Calculated properties

crystal; system; theory; remark; result
tetragonal (P42/nmc) ZrO2 with La on 12.5% of the cation sites and compensating vacancies on 3.12% of the O sites, with the dopants filling adjacent cation planes in turn, normal to the polar phase's a axis; Zr28La4O62 supercell, cell shape and volume relaxed to zero stress; GGA-PBEsol; "the same calculation in r2SCAN+rVV10 missed its lab check; the tetragonal cell is distorted, and is tetragonal only on average; the cell is held, and may deform if free; functionals disagree widely"; "mean static dielectric constant at fixed strain 66.2; smallest principal component of the clamped static dielectric tensor 34.3; middle eigenvalue of the static dielectric tensor at fixed strain 39.4; largest principal static εr at constant strain 124.8"
Dy-doped monoclinic HfO2 (P21/c) with Dy on 6.25% of cation sites and charge-compensating vacancies on 1.56% of O sites; fully relaxed Hf30Dy2O63 supercell, one special quasi-random structure; HSE06 hybrid DFT; -; "mean static dielectric constant at fixed strain 16.8; smallest principal component of the clamped static dielectric tensor 14.5; middle eigenvalue of the static dielectric tensor at fixed strain 17.2; largest principal static εr at constant strain 18.7"
Ce-doped monoclinic HfO2 (P21/c) with 6.25% of cation sites substituted; -2% biaxial strain relative to the polar phase's (111) plane, lowest-energy orientation for this phase, one Hf30Ce2O64 SQS cell; DFT-LDA; "not checked against measurements; the monoclinic phase is strongly distorted"; "mean static dielectric constant at fixed strain 22.7; static permittivity normal to the film at fixed strain, with its long axis at about 55° to the film's normal, its twofold axis at about 55° to the film's normal and the normal within its acute angle 22.2; average high-frequency dielectric constant ε∞ 5.15; smallest principal component of the clamped static dielectric tensor 16.7; middle eigenvalue of the static dielectric tensor at fixed strain 21.3; largest principal static εr at constant strain 30.0"
rutile-type TiO2; epitaxial (001) film retaining 25% of the pseudomorphic strain on RhO2, space group P42/mnm, indexed on the ideal rutile cell with a ≤ b, monodomain, fixed strain, T = 0 K; GGA-PBEsol; "the same calculation in r2SCAN+rVV10 missed its lab check; functionals disagree over twofold along one direction; undoped rutile TiO2 comes out much too soft"; "average static permittivity ⟨εs⟩ 482; total (electronic + ionic) out-of-plane dielectric constant 820; static dielectric constant along a 313; static dielectric tensor component εbb 313; static permittivity parallel to the c axis 820"
Hf0.5Zr0.5O2:Ba (Pca2₁, 6.25% cation-site substitution, 3.12% of O sites vacant for charge balance); (001) film, -2% biaxial strain, one Hf15Zr15Ba2O62 SQS; r2SCAN meta-GGA; not checked against measurements; "mean static dielectric constant at fixed strain 22.5; static relative permittivity εr along the film normal at constant strain 25.9; average high-frequency dielectric constant ε∞ 4.83; static dielectric constant along the long a axis at fixed strain 20.0; low-frequency dielectric constant along [010], clamped cell 21.8; static relative permittivity εr along the polar c-axis at constant strain 25.9"
monoclinic (P21/c) ZrO2 with Y on 6.25% of the cation sites and compensating vacancies on 1.56% of the O sites; clamped to the polar phase's (001) plane at -2% biaxial strain, in its own lowest orientation, one quasi-random Zr30Y2O63 cell; r²SCAN+rVV10; not checked against measurements; "mean static dielectric constant at fixed strain 18.4; clamped out-of-plane static dielectric constant with the long axis normal to the film and the 2-fold axis in-plane 16.0; average high-frequency dielectric constant ε∞ 4.82; smallest principal component of the clamped static dielectric tensor 15.8; middle eigenvalue of the static dielectric tensor at fixed strain 19.2; largest principal static εr at constant strain 20.2"
monoclinic (P21/c) ZrO2 with Al on 6.25% of the cation sites and compensating vacancies on 1.56% of the O sites; clamped to the polar phase's (001) plane at -2% biaxial strain, in its own lowest orientation, one quasi-random Zr30Al2O63 cell; GGA-PBEsol; not checked against measurements; "mean static dielectric constant at fixed strain 20.3; clamped out-of-plane static dielectric constant with the long axis normal to the film and the 2-fold axis in-plane 17.9; average high-frequency dielectric constant ε∞ 5.21; smallest principal component of the clamped static dielectric tensor 16.8; middle eigenvalue of the static dielectric tensor at fixed strain 21.2; largest principal static εr at constant strain 23.1"
dual cation-doped m-ZrO2 (P21/c) with Al on 3.12% and Y on 3.12% of cation sites and charge-compensating vacancies on 1.56% of O sites; fully relaxed Zr30AlYO63 supercell, one special quasi-random structure; DFT-LDA; -; "mean static dielectric constant at fixed strain 19.4; smallest principal component of the clamped static dielectric tensor 16.4; middle eigenvalue of the static dielectric tensor at fixed strain 20.3; largest principal static εr at constant strain 21.5"
polar o-phase of ZrO2 (Pca2₁); (001) film, 0% epitaxial strain; r2SCAN meta-GGA; not checked against measurements; "mean static dielectric constant at fixed strain 25.8; static relative permittivity εr along the film normal at constant strain 27.6; average high-frequency dielectric constant ε∞ 5.04; static dielectric constant along the long a axis at fixed strain 21.9; low-frequency dielectric constant along [010], clamped cell 28.1; static relative permittivity εr along the polar c-axis at constant strain 27.6"
rutile cell of 16 TiO2 formula units with 2 Ti replaced with Al and 1 O atom removed; fully strained single-domain (101) epilayer on MoO2, lowest-energy configuration sampled, SG P1, axes as in ideal rutile, at 0 K and constant strain; DFT-LDA; "the same calculation in r2SCAN+rVV10 missed its lab check; the rutile cell can't hold a distortion that may lower it; for one orientation of the dopants; the cell is polar, so this may be a frozen ferroelectric's response; undoped rutile TiO2 comes out much too soft"; "average static permittivity ⟨εs⟩ 114; total (electronic + ionic) out-of-plane dielectric constant 110; static dielectric constant along a 95.8; static dielectric tensor component εbb 118; static permittivity parallel to the c axis 130"
P-doped monoclinic Hf0.5Zr0.5O2 (P21/c) with 12.5% of cation sites doped and charge-compensating cation vacancies on 3.12% of cation sites; fully relaxed Zr14Hf13P4O64 supercell, one special quasi-random structure; HSE06 hybrid DFT; -; "mean static dielectric constant at fixed strain 18.7; smallest principal component of the clamped static dielectric tensor 16.2; middle eigenvalue of the static dielectric tensor at fixed strain 18.0; largest principal static εr at constant strain 22.0"
P42/nmc-phase Hf0.5Zr0.5O2 with 6.25% Ga and 6.25% Sc cation substitution, compensated by vacancies on 3.12% of the O sites; fully relaxed Hf14Zr14Ga2Sc2O62 supercell, one special quasi-random structure; DFT-LDA; the same calculation in r2SCAN+rVV10 missed its lab check; "mean static dielectric constant at fixed strain 30.0; smallest principal component of the clamped static dielectric tensor 27.3; middle eigenvalue of the static dielectric tensor at fixed strain 30.6; largest principal static εr at constant strain 32.2"